r2SCAN predicts that WTa in Cmme (on the lattice of WMo) (remark: doubtful) has an average Fermi velocity of 6.238 10⁵ m/s.
PBEsol predicts that hexagonal Au5Cd in P-62m, hexagonal has a computed VBM–CBM gap of 0.00 eV.
rev-vdW-DF2 predicts that trigonal Pt3ZrTeSe7 in P3m1, trigonal (P = 2 GPa) has a computed VBM–CBM gap of 0.00 eV.
HSE06 gives orthorhombic Cr2Ni2AgAu3 in Fmmm, orthorhombic a computed VBM–CBM gap of 0.00 eV.
PBEsol+DMFT gives orthorhombic CaCu3O4 in Cmmm, orthorhombic (-1.5% uniaxial deformation along [010], cell otherwise fixed) a maximum dynamically screened moment of a d shell in the paramagnetic state of 0.471 Bohr magnetons, a highest instantaneous on-site magnetic moment of the d electrons of 0.909 Bohr magnetons and a quasiparticle mass enhancement 1/Z of 3.656.
r2SCAN gives tetragonal Ca5Cd4Sn in P4/mmm, tetragonal (lattice parameters set to Ca5In4Sn values) an average nearest-neighbor distance ⟨dNN⟩ of 3.319 Å and a ⟨d⟩ from the Cd site to its 14 NNs of 3.543 Å.
WC gives inverse Heusler Fe2CoGe (+2% (110) biaxial strain) a DOS within ~0.2 eV of EF of 0.486 states/eV per atom, an average Fermi velocity of 3.735 10⁵ m/s, an electron spin polarization in an energy window around EF of 27.51 % and a maximum spin magnetic moment on a single atom of 2.646 Bohr magnetons.
PET-OMat-S (machine-learned potential) predicts that Pt7In in Fm-3m has a cell volume per atom of 16.1 Å³ per atom.
r2SCAN gives monoclinic LiY2RuO6 in P21/c, monoclinic (lattice parameters set to LiLa2RuO6 values) a maximum spin magnetic moment on a single atom of 2.087 Bohr magnetons.
HSE06 predicts that Nb7Cu in I4/mmm has a DOS within ~0.2 eV of EF of 0.823 states/eV per atom.
r2SCAN gives PtCo2Ge2 in P4/mbm a ΔHf of -0.06 eV per atom.
sX-LDA predicts that trigonal CsLiTeSe in P3m1, trigonal has a computed VBM–CBM gap of 0.35 eV.